Simulation summary

B2CaGeO6 [R-3]; r2SCAN meta-GGA; net moment 0.0 μB/atom
pyrochlore Lu2O7Sn2; r2SCAN meta-GGA; shear modulus 105 GPa; Young's modulus 267 GPa
pyrochlore Hf2O7Y2; r2SCAN meta-GGA; volume 13 Å³/atom
B10N2Ti7 [P-6m2]; r2SCAN meta-GGA; net moment 0.0 μB/atom
Al2MgP4Si [Pmc21]; r2SCAN, of the electrons alone, at long wavelengths; birefringence 0.040; refractive index 2.751
InNS2Zn2 [Cmc21]; HSE06 hybrid DFT; calculated band gap 2.3 eV
GaIn15N16O4Zn4 [P1]; r2SCAN+rVV10; density 6.70 g/cm³; energy above competing phases 40 meV/atom; cohesive energy 3.88 eV/atom; states at Fermi level 0.00 per eV per atom
Bi4Li3MgSn4Y4 [P-42m]; r2SCAN+rVV10; energy of formation -0.7 eV/atom
AlFe4Mn3Si2V2 [P-3m1]; r2SCAN meta-GGA; shear modulus 166 GPa; Young's modulus 408 GPa
CdHgS2 [P-4m2]; r2SCAN+rVV10; density 6.20 g/cm³; energy above competing phases 26 meV/atom; cohesive energy 2.53 eV/atom
Au4HfLu [P4/mmm], (111)-oriented surface; r2SCAN meta-GGA; surface energy 1.4 J/m2
Cs2NaNi3RhTe6 [R-3m]; r2SCAN+rVV10; energy of formation -0.6 eV/atom
Pb2TeSe [R-3m]; r2SCAN+rVV10; bulk modulus 49 GPa
LiPtAl2 [Fm-3m], spin-orbit: if heavy; Ziman's formula (on r2SCAN's electron-phonon coupling, with PBEsol's spin-orbit correction); rise of the phonon-limited resistivity with temperature at 300 K in r2SCAN, with any correction for spin-orbit coupling 0.399 % per K
SrLu2H4O2 [P-3m1]; r2SCAN meta-GGA; shear modulus 47 GPa; Young's modulus 118 GPa
F12Li2Mg2V3 [C2/m], temperature: 300; Boltzmann equation in PET-OMat, on a structure that the potential relaxed and DFT didn't; mean lattice thermal conductivity at 300 K by the Boltzmann equation in a learned potential 7.50 W/(m K); mean lattice thermal conductivity with one isotope of each element at 300 K by the Boltzmann equation in a learned potential 7.52 W/(m K); mean width of the phonons, as a share of their frequency, at 300 K by the Boltzmann equation in a learned potential 2.33 %; share of the lattice thermal conductivity that is tunnelling between modes at 300 K by the Boltzmann equation in a learned potential 8.60 %; share of the heat-carrying phonons' scattering that is by four-phonon collisions at 300 K by the Boltzmann equation in a learned potential 11.6 %; free path beyond which half of the heat is carried at 300 K by the Boltzmann equation in a learned potential 15.6 nm
AgHo2In3 [P3m1]; r2SCAN meta-GGA; volume 24 Å³/atom
AsGeMo [Cm]; HSE06 hybrid DFT; energy above competing phases 38 meV/atom
N2ScTi [R-3m]; r2SCAN meta-GGA; least plasma energy over polarisations 5.62 eV; ratio of the second-greatest to the greatest of the three principal plasma energies 1; share of sunlight that a flat surface absorbs 46 %; transmittance of daylight through a film 10 nm thick 70 %; plasmonic quality −ε1/ε2 at 633 nm 0.10; reflectance at 633 nm 25 %
Ca4Cu5O10 [Cmme]; r2SCAN+U; largest atomic moment 0.65 μB; magnetisation 0.00 T
Al2HgSb4Si [I-42m]; r2SCAN meta-GGA; volume 30 Å³/atom
CdIr3O8 [Cmmm]; r2SCAN meta-GGA (remark: the magnetic order is undecided); largest atomic moment 0.26 μB; magnetisation 0.00 T; size of the spin polarisation at Fermi level 0.00 %; lead of parallel spins over the best other order -3 meV per magnetic atom
MnS2Zn [Pna21], (010)-oriented surface; r2SCAN meta-GGA; surface energy 0.6 J/m2
Ag6Ge2PdRhRu4SiZn3 [P4mm]; DFT (PBEsol); bulk modulus 163 GPa
Na2NiBeGa4As3 [R3m]; DFT (PBEsol); density 4.94 g/cm³; energy above competing phases 17 meV/atom; states at Fermi level 0.08 per eV per atom
As4CaIn4Sr [P-3m1], (10-10)-oriented surface; r2SCAN meta-GGA; work function 3.5 eV
B2HfO5 [P1]; r2SCAN meta-GGA; energy above competing phases 89 meV/atom
Be2Ni3Si2 [R-3m]; r2SCAN meta-GGA; density 5.68 g/cm³; energy above competing phases 14 meV/atom; cohesive energy 4.87 eV/atom; states at Fermi level 0.28 per eV per atom
BiCdI2 [P-3m1], temperature: 600, bands: hse06, carriers: electrons, doping: 19; AMSET without the carriers' screening of phonons (r2SCAN's bands fitted to HSE06's, with spin-orbit coupling); Seebeck coefficient with 10¹⁹ electrons per cm³ at 600 K by AMSET -160 μV/K; peak power factor with electrons at 600 K by AMSET 9.8 μW/(cm K²); peak power factor with electrons at 600 K by AMSET along the best axis 14.5 μW/(cm K²); ratio of the best axis's peak power factor with electrons at 600 K by AMSET to the worst axis's at that doping 23.5; peak figure of merit with electrons at 600 K for an assumed lattice 0.40
AlKSn5 [C2]; HSE06 hybrid DFT; calculated least direct gap 1.03 eV
Au2O8Pd5 [C2/m]; Meep, on r2SCAN with the gap of HSE06; wire-grid extinction ratio at 193 nm 37.4 dB; wire-grid transmittance at 193 nm 26 %
BiGa4Sb3 [R3m]; r2SCAN meta-GGA; volume 30 Å³/atom